First-principles data

crystal & space group & case & method & result \\
\hline
CoPt₂Ni₃ & #12 & - & EAM (force field) & minimum optical phonon frequency ω_min at the Γ point (imaginary modes negative) 72.09 cm⁻¹ \\
orthorhombic SrSnO₃ (100) & #62 & 8.7 Å thick layer & PBE & conduction band minimum below the vacuum level 4.6 eV \\